Calculated properties

According to DFT-HSE06, He_i diffusion in ordered Hf0.5Zr0.5O2 [No. 7] (an ordered alloy, path: the lowest for long-range travel within one plane, charge 0) (remark: not checked against measurements) has an activation barrier for hopping of 1.47 eV.
According to r2SCAN + defect scattering theory, P_Pt in PtSi [No. 62] (remark: not checked against measurements; the crystal distorts easily, so it may depend on the cell) has a Δρ_0,avg/c in the dilute limit of 42.8 μΩ cm per at.%.
At the DFT-r2SCAN level, a Zn atom (bonded to 4 O; 2.62 Å from the defect) (the lower in coupling of 2 such) at interstitial H (charge +1; as a hydroxyl; nearest metals Zn at 2.5 Å, Zn at 2.6 Å, Zn at 2.6 Å, Zn at 2.7 Å and Zn at 2.7 Å) in amorphous In-Zn mixed oxide with a molar In-to-Zn ratio of 1:1 (remark: such values missed their lab check; a learned potential made the glass; the structure isn't a minimum in HSE06; includes a lasting rearrangement of the glass) shows a ⁶⁷Zn quadrupolar coupling constant C_Q of -16.1 MHz and an asymmetry η_Q of the quadrupole coupling tensor of 0.46.
According to r2SCAN ΔSCF on r2SCAN+rVV10 geometries, a C atom (in a molecule with no bond to the surface; bonded to H, N and 2 C; one of 2 alike) of intact adsorbed SiH3(NiPr2) on amorphous SiO2 with 4.1 OH groups/nm² (coverage 0.69 per nm²) (remark: not checked against measurements; one small patch, and a learned potential made the glass; the surface is metastable, as it has a lower form; at best metastable, as a reacted form is lower) has a core-level C 1s binding-energy shift (relative to C bonded to H, N and 2 C in gaseous SiH3(NiPr2)) of 0.18 eV, an initial-state part of the C 1s shift (relative to C bonded to H, N and 2 C in gaseous SiH3(NiPr2)) of 0.85 eV and a final-state (screening) part of the C 1s shift (relative to C bonded to H, N and 2 C in gaseous SiH3(NiPr2)) of -0.67 eV.
At the DFT-PBEsol level, W_Al in NbAl3 [No. 139] (the 4d Al site, D022 structure) (remark: not checked against measurements) shows a formation energy above that of the most favorable W site, at the Al-rich extreme where the formation energy of a native defect falls to zero of 4.17 eV, a formation energy above that of the most favorable W site, at the Nb-rich extreme where the formation energy of a native defect falls to zero of 0.16 eV and a formation energy relative to the most stable W site, at the midpoint of the chemical potential range of 2.12 eV.
At the RPBE//PBE0-D3(BJ) level, the gas-phase reaction Al(CH3CH(CH2)CH3)2Cp → AlCp + CH3CH(CH3)CH2CH2CH(CH3)CH3 (remark: not checked against measurements) shows a reaction enthalpy at 298 K of -9.1 kJ/mol.
According to PBEsol ΔSCF on r2SCAN+rVV10 geometries, a C atom (in C14H16Ru; bonded to H, 2 C and Ru; one of 5 alike) of reacted Ru(EtCp)2 (split into C14H16Ru (on Ru) and 2 × H (on Ru)) on bare Ru(0001) (coverage 0.99 per nm²) (remark: not checked against measurements; other products may be lower) has a C 1s chemical shift ΔE_b against C with H, 2 C and Ru neighbours (the heavy ones at 1.43, 1.43 and 2.18 Å) in Ru(EtCp)2 vapour, corrected by adding the work function of the adsorbate-free substrate of -0.32 eV.
According to DD-PBE0 on HSE06 geometries, the V_Al–C_Al pair in alpha-Al2O3 [No. 167] (charge +3, spin 5/2, about C1 symmetry, nucleus: C with 3 O at 1.28 to 1.29 Å, part of the defect, 6.48 Å from the atom with the most spin) has an isotropic ¹³C hyperfine coupling constant of 0.01 MHz, a ¹³C anisotropic hyperfine parameter b (A∥ = a + 2b) of 0.21 MHz and an atomic spin population (Voronoi partitioning) of 0.000 electrons.
According to r2SCAN on HSE06 geometries, N_Si in beta-Si3N4 [No. 176] (charge -2, spin 1/2, about C1 symmetry, nucleus: N with 2 Si at 1.61 to 1.62 Å, 2.58 Å from the atom with the most spin) (remark: in a test radical the isotropic part was over 25% off the all-electron value) has an isotropic ¹⁴N hfcc of 7.53 MHz and a nitrogen-14 anisotropic hyperfine parameter (A∥ − a)/2 of 1.77 MHz.
According to LAK on r2SCAN geometries, an O atom (bonded to 3 Ga and 1 Zn; 3.05 Å from the defect) at an O vacancy (charge +2; the missing O was bonded to 1 In and 2 Ga; nearest metals In at 1.8 Å, Ga at 2.1 Å, Ga at 2.9 Å, Zn at 3.2 Å and Ga at 3.3 Å) in a-In–Ga–Zn–O with cation ratio In:Ga:Zn = 1:2:1 (remark: such values missed their lab check; a learned potential made the glass) has an oxygen-17 quadrupolar coupling C_Q of 3.79 MHz.
At the rev-vdW-DF2 level, Rh(211) with adsorbed CC(O)O shows a minimum bond length from adsorbed-species carbon to surface rhodium of 1.95 Å, a minimum bond length from adsorbed-species oxygen to surface rhodium of 2.12 Å, a C–C bond length in the adsorbate of 1.48 Å and a longest carbon-oxygen bond length in the adsorbate of 1.38 Å.
According to LAK on r2SCAN geometries, an O atom (bonded to 2 In and 2 Zn; 3.32 Å from the defect) at an O vacancy (charge 0; the missing O was bonded to 2 In, 1 Ga and 1 Zn; nearest metals Zn at 1.5 Å, In at 1.9 Å, Ga at 2.1 Å, In at 3.0 Å and Ga at 3.6 Å) in amorphous InGaZnO4 (cooled at 3 K/ps) (remark: such values missed their lab check; a learned potential made the glass; includes a lasting rearrangement of the glass) has an oxygen-17 quadrupolar coupling C_Q of 2.78 MHz.
At the B2GP-PLYP-D3(BJ)//ωB97X-D3(BJ) level, gaseous LaEtCl2 (name: dichloro(ethyl)lanthanum) (remark: not checked against measurements) shows a vertical ionisation energy (VIE) of 8.55 eV, an AIE of 7.56 eV, an EA_vert of 0.80 eV, an adiabatic electron affinity of 1.00 eV and an anion VDE of 1.19 eV.
According to RPBE on r2SCAN+rVV10 geometries, single Al atom on S-deficient freestanding monolayer 1H-MoS2, one S atom removed from the top surface (remark: not checked against measurements; assumes that the spin changes freely) has an energy barrier for penetration through the sheet from above, measured from the landing site of 4.21 eV and a through-sheet diffusion barrier from below, starting at the landing site of 3.89 eV.
At the r2SCAN+rVV10 + spin-orbit coupling level, W substituting for S beside an empty S site in the other S sublayer of an unsupported 2H-WS2 monolayer (remark: such values missed their lab check) shows an E(+2/+1) - E_VBM of -0.83 eV, an E_CBM - E(+2/+1) of 2.54 eV, a defect level ε(+2/+1) with respect to the vacuum level of -6.55 eV, an E(+1/0) - E_VBM of 0.20 eV, a donor ionization energy (+1/0) of 1.51 eV and a defect level ε(+1/0) with respect to the vacuum level of -5.52 eV.
According to ωB97M-V/C-PCM//B3LYP-D4, the aqueous cleavage of the Si-N bond of Si(OH)3-N(SiH3)2 (a cluster model of silicon nitride) by HO2⁻ (keeping its O-O bond) (3 further explicit waters, etchant at 1 mol/L, associative path) (remark: this method missed its lab check; ωB97M-V's Si-N barriers are far below those from measured etch rates) has an effective activation Gibbs energy at 25 °C (maximum rise above the lowest preceding minimum, reactants included) of 69.0 kJ/mol and a log10 k (Eyring, per bond, k in s⁻¹, 25 °C, 1 M etchant) of 0.7.
At the DFT-r2SCAN level, P at the coincidence-site interface formed by joining Mo(110) to Ru(0001) (one solute atom per 1.05 nm², matched at 15:16 surface cells, rotated by 24.7°, Ru strained by 3% and 0.9%) (remark: this method missed its lab check; an idealized interface, with no sites tried inside the Ru) shows a Rice-Wang strengthening energy per solute atom (positive = strengthening, negative = embrittling), solute remaining on the Ru surface of -1.30 eV and a change in work of separation per area for cleavage that leaves the solute on ruthenium of -0.20 J m⁻².
According to ωB97X-D3(BJ), gaseous Li(Me-amd) (name: (N,N'-dimethylacetamidinato)lithium) has an energy of zero-point vibrations of 3.605 eV.
According to optB88-vdW//rev-vdW-DF2, PF3(ads) on (Co,Si)-terminated CoSi(100) (Si precoverage = 15.4 atoms/nm²) (1.17 nm² cell) (remark: the same calculation in rev-vdW-DF2 missed its lab check on clean surfaces) has an E_ads (negative if bound) of -0.29 eV and a ΔE_ads relative to the clean surface (positive = weaker adsorption) of 1.55 eV.
According to RPBE//r2SCAN+rVV10, the reaction SnH4(g) + H* → SnH3* + H2(g) (exchange with a surface group; the two bonds swap partners) at a surface Ge atom next to Si on Si(001) surface with a 2×1 surface unit cell and H termination (2.36 nm² cell) (remark: not checked against measurements) has an E_a (relative to the adsorbed state) of 1.69 eV, a saddle-point energy relative to the separated reactants of 1.89 eV, a reverse barrier from the adsorbed products of 2.15 eV and an overall reaction barrier, maximum energy rise from any state to a subsequent state, including product desorption of 1.89 eV.
At the dielectric-dependent range-separated hybrid r2SCAN level, Mn on W's site beside an adatom of H in free-standing monolayer 2H-WSe2 (remark: the same atoms are lower as another defect; such values missed their lab check) shows an E(−1/−2) - E_VBM of 2.74 eV, an E_CBM - E(−1/−2) of -0.16 eV and a defect level ε(-1/-2) with respect to the vacuum level of -3.03 eV.
At the rev-vdW-DF2//r2SCAN+rVV10 level, the reaction Mo(CO)5* + H2 → Mo(CO)4(H2)* + CO on Mo(CO)5* on a-TiO2 (4.1 OH/nm², formed via Mo(CO)6 → Mo(CO)5* + CO) (1.46 nm² cell) (remark: not checked against measurements; one patch of a glass that a learned potential made; the ligand could probably leave far faster unaided) shows an activation energy E_a referenced to the adsorbed state of 1.20 eV and an E_TS − E(separated reactants) of 1.13 eV.
According to ωB97M-V/C-PCM//B3LYP-D4, the scission by HF(aq) with HCl(aq) of the Si–N bond in the Si(OH)3-N(SiH3)2 cluster model of SiN_x (3 further explicit waters, etchant at 1 mol/L, its parts already together, associative path) (remark: this method missed its lab check) has a Gibbs energy change ΔG for forming the prereaction complex from the separated reactants at 25 °C of 16.1 kJ/mol, a G(TS1) − G(separated reactants) for Si–F bond formation with H transfer at 25 °C of 46.3 kJ/mol, a Gibbs free energy change for forming the intermediate adduct from the separated reactants at 25 °C of -3.7 kJ/mol, a ΔG‡(TS2) with respect to the separated reactants for Si–N bond scission at 25 °C of 2.1 kJ/mol and a Gibbs free energy of the product complex relative to the separated reactants at 25 °C of -51.5 kJ/mol.
According to DFT-PBEsol, In-substituted polar orthorhombic ZrO2 with In on 6.25% of cation sites and 1.56% of the O sites vacant to compensate it (stress-free, one quasi-random Zr30In2O63 cell, single domain, axis 1 the long one and 3 along the polarization as counted from fluorite) (remark: not checked against measurements) has a C44 of 76 GPa, a C55 of 75 GPa and a C66 of 106 GPa.
According to ωB97M-V//ωB97X-D3(BJ), gaseous Si(iPr)Cl3 (name: trichloro(isopropyl)silane) has an adiabatic electron affinity of 0.25 eV.
At the DFT-HSE06 level, interstitial C in monoclinic ZrO2 [P21/c] (charge +3, spin 1/2, about C1 symmetry) (remark: this charge is never the stable one) shows an integrated spin density summed over all C sites of 0.59 electrons, an integrated spin density summed over all O sites of 0.36 electrons and an integrated spin density summed over all Zr sites of 0.05 electrons.
According to r2SCAN+rVV10, GaAs(110) slab, initially bare, with Cl surface coverage of 13.3 atoms per square nanometre (1.35 nm² cell) (remark: a rebuilt layer, which a real surface needn't reach; this method missed its lab check on level shifts) has a change in the vacuum level from the unmodified surface, with potentials aligned deep in the slab of 1.93 eV.
According to HSE06 on r2SCAN geometries, an O atom (neighbours Ga at 1.87 Å (which has 4 O), Ga at 1.90 Å (4 O), Ga at 2.13 Å (4 O); 2.45 Å from the defect) at an O vacancy (charge +1; the missing O was bonded to 3 Ga; nearest metals Ga at 1.8 Å, Ga at 1.9 Å, Ga at 2.6 Å, Ga at 3.1 Å and Ga at 3.5 Å) in amorphous Ga2O3 (remark: a learned potential made the glass; this form is never the stable one in HSE06) has a site-projected s spin magnetisation (PAW sphere) of 0.012 electrons and a spin-up minus spin-down p occupancy of the atom's PAW sphere of 0.045 electrons.
At the PBE0-D3(BJ)//ωB97X-D3(BJ) level, the gas-phase dissociative electron attachment e⁻ + GaH2(NHtBu) → GaH2⁻ + NHtBu (remark: not checked against measurements) shows a 0 K thermochemical limit for the reaction of 2.47 eV.
At the r2SCAN+rVV10 level, La-substituted polar orthorhombic ZrO2 with La on 6.25% of cation sites and 1.56% of the O sites vacant to compensate it ((001) film at -3% biaxial strain, one quasi-random Zr30La2O63 cell) (remark: not checked against measurements) shows a calculated bandgap (counting any defect levels) of 4.02 eV.
At the RPBE ΔSCF on r2SCAN+rVV10 geometries level, a surface Ru atom (bonded to 6 Al and 4 Ru, and to Cl of the adsorbate; 0.2 Å above the adsorbate-free surface's top heavy atom; one of 4 alike) beside intact adsorbed MoCl5 on clean RuAl(110) (coverage 1.00 per nm²) (remark: its lab check passed, but had no case like this; at best metastable, as a reacted form is lower) shows a Ru 3d5/2 chemical shift referenced to the substrate's own Ru 3d5/2 line of 0.30 eV.
According to HISS + transition-state theory with a kT/h prefactor, missing O atom near the interface of amorphous Al2O3 with amorphous SiO2 (2.1 Å into the amorphous Al2O3 from interface 1, total charge +1, reaction: H in the O vacancy → the vacancy + H on a nearby anion) (remark: one path at one site in one model; the products have a lower arrangement; not checked against measurements) has a log10 of the reverse-reaction rate per second with zero-point vibrational energy correction, 125 °C of 8.3 and a log10 of the reverse-reaction rate per second with zero-point vibrational energy correction, 400 °C of 10.4.